First-principles data

Calculations on Al2AsGaSb2 (P3m1) with mTASK yield a mean electron mass of 0.12 electron masses.
With DFT-LDA, we obtain for SrCaNI (P-3m1) (remark: doubtful) a mean electron mass of 0.25 electron masses.
With EV93, we obtain for CdO6SiY2 (R-3) a mean electron mass of 0.50 electron masses.
With MS-PBEl, we obtain for Ca2TlIO6 (R3) (remark: doubtful) a mean electron mass of 1.39 electron masses.
Calculations on GdGaO3 (gadolinium gallium oxide) (R3c) with HSE yield a mean electron mass of 0.44 electron masses.
With WC, we obtain for CaMgSe2 (calcium magnesium selenide) (R3m) a mean electron mass of 0.74 electron masses.
Calculations on Rb3NbO4 (Imm2) with DFT-LDA yield a mean electron mass of 0.53 electron masses.
Calculations on GaTaO4 (gallium tantalum oxide) (F-43m) with WC yield a mean electron mass of 0.91 electron masses.
Calculations on MgS3TeZn3 (P3m1) with r²SCAN+rVV10 yield a mean electron mass of 0.20 electron masses.
With GGA-PBEsol, we obtain for Na2Li2SnO4 (sodium lithium tin oxide) (C2/m) a mean electron mass of 0.38 electron masses.
With mBEEF, we obtain for BaZrN2 (barium zirconium nitride) (I-42d) a mean electron mass of 0.89 electron masses.
Calculations on Sb2Se5Sn (P1) with GLLB-SC yield a mean electron mass of 0.78 electron masses.
Calculations on Al3As2GaGeSe (Cm) with AK13 yield a mean electron mass of 0.26 electron masses.
With HSE, we obtain for KGeO6I (P312) a mean electron mass of 0.58 electron masses.
Calculations on As2B5Sb3 (Imm2) with GGA-PBEsol yield a mean electron mass of 0.30 electron masses.
Calculations on CdS3Se3Zn5 (P3m1) with mBJ yield a mean electron mass of 0.24 electron masses.
Calculations on Ba4Hf3TiO12 (Amm2) with GGA-PBEsol yield a mean electron mass of 2.96 electron masses.
Calculations on CoIr3Sb4TeSe3 (R3) with optB88-vdW+U yield a mean electron mass of 0.42 electron masses.
With DFT-LDA, we obtain for CsKTe (cesium potassium telluride) (R-3m) a mean electron mass of 0.31 electron masses.
With GGA-PBEsol, we obtain for BaCu2TiS3Se (P1) (remark: doubtful) a mean electron mass of 1.14 electron masses.
Calculations on Ba2Cl2FH (P-4m2) with r²SCAN yield a mean electron mass of 0.59 electron masses.
Calculations on SeTeZn2 (I-42d) with TASK yield a mean electron mass of 0.15 electron masses.
Calculations on K2TaBiO6 (potassium tantalum bismuth oxide) (Fm-3m) with r²SCAN+rVV10 yield a mean electron mass of 0.27 electron masses.
Calculations on PbCd3Se2Te2 (Cm) with HISS yield a mean electron mass of 0.24 electron masses.